Calculated properties

Sn-doped monoclinic HfO2 (P21/c) with 18.8% of cation sites substituted, stress-free, one quasi-random Hf26Sn6O64 cell by LDA (remark: not checked against measurements) → energy relative to the polar Pca21 phase -33.8 meV per formula unit
aqueous reaction between the OH⁻ anion and Si(OH)3-CH2SiH3 (a cluster analogue of SiC or SiCO) that breaks the Si–C linkage, 1 further explicit water, etchant at 1 mol/L, associative path by ωB97M-V/SMD//B3LYP-D4 (remark: this method missed its lab check; the change with temperature is unreliable; with so few waters the separated reactants lie too high, so the etchant seems too reactive) → Gibbs energy barrier at 80 °C (largest rise from the reactants or any minimum reached first) 87.8 kJ/mol, log10 of the Eyring rate per bond in s⁻¹ (80 °C, 1 mol/L of etchant) -0.1
otherwise clean Si(001)-2×1 with one Ga atom in the nearest like top site not bonded to the site, reaction Cl* + H* → HCl(g) (recombinative desorption) at the two atoms of one dimer (Si-Cl and Si-H), 2.36 nm² cell by r2SCAN+rVV10 (remark: this method missed its lab check on barriers; a lower path may exist; no saddle was found) → activation barrier 2.93 eV
the gas-phase reaction Co(acac)(C2H4)2 + NH3 → Co(NH2)(C2H4)2 + Hacac, acac: acetylacetonato by ωB97M(2)//PBE0-D3(BJ) (remark: not checked against measurements; a ground state's spin is unsure) → reaction enthalpy at 298 K 121.9 kJ/mol
gas-phase ion-pair formation e⁻ + NtBu → tBu⁻ + N⁺ + e⁻, parent molecule: tert-butylnitrene by B2GP-PLYP-D3(BJ)//ωB97X-D3(BJ) (remark: not checked against measurements) → thermochemical threshold energy at 0 K 17.61 eV
reaction AlH(iPr-amd)* → AlH* + iPr-amd* on Co(0001), iPr-amd: N,N'-diisopropylacetamidinate by RPBE//rev-vdW-DF2 (remark: this method puts whole depositions too far uphill) → reaction energy (each species adsorbed separately) -0.50 eV
tetragonal PbTiO3 with a 180° domain wall parallel to (110), at +1% biaxial strain across the polar axis by r2SCAN+rVV10 (remark: not checked against measurements) → theoretical band gap (of a single domain, on the supercell's k-mesh) 2.03 eV, theoretical band gap (with the walls, on the supercell's k-mesh) 2.08 eV, valence band edge relative to a single domain's -0.04 eV, conduction band edge relative to a single domain's 0.01 eV
calcium monosilicide (Cmcm), Si_Ca-V_Ca pair by RPBE + transition-state theory with r2SCAN vibrations (remark: the same calculation in r2SCAN missed its lab check on diffusion in compounds; a lower path may exist) → log10 of the defect's own diffusion coefficient in cm²/s at 300 °C (along c) -9.4
β-Si3N4 (P63/m), Mn on Si's site, in the growth that favours it most, with chemical potentials relative to the elements of -0.65 eV for Mn and -1.6 eV for Si by r2SCAN with HSE06 band edges (remark: an unsure finite-size correction; not checked against measurements) → formation energy with Fermi level at valence band top (charge -3) 14.54 eV
OSG network (SiCOH) of composition Si27C18O45H54 with 1.5 silicon atoms per CH3 group, one Kr atom by r2SCAN+rVV10 (remark: not checked against measurements; the glass is a bond-switching model; in some cells one of the path's saddles is unconfirmed, so the barrier may be too low) → barrier to permeation (highest point of the easiest path through the glass, relative to the free gas, median over 5 cells) 0.25 eV, barrier to permeation with zero-point energy (highest point of the easiest path through the glass, relative to the free gas, median over 5 cells) 0.26 eV, barrier to diffusion (highest point of the easiest path through the glass, relative to the lowest site, median over 5 cells) 0.50 eV, barrier to diffusion with zero-point energy (highest point of the easiest path through the glass, relative to the lowest site, median over 5 cells) 0.50 eV
osmium monosilicide (Pm-3m), hop of a host Si atom into an adjacent Si vacancy, 2.94 Å jump with fractional vector 1, 0, 0 by PBEsol (remark: not checked against measurements) → energy barrier 2.10 eV
HI on an initially clean TiO2(101) surface, anatase polymorph, coverage 0.86 per nm², intact by rev-vdW-DF2//r2SCAN+rVV10 (remark: not checked against measurements; at best metastable, as a reacted form is lower in r2SCAN+rVV10) → adsorption energy (negative if bound) -0.44 eV